At the GGA-PBEsol level, Pd2InAl [Fm-3m] shows an elastic-constant Debye temperature TD of 243.3 K.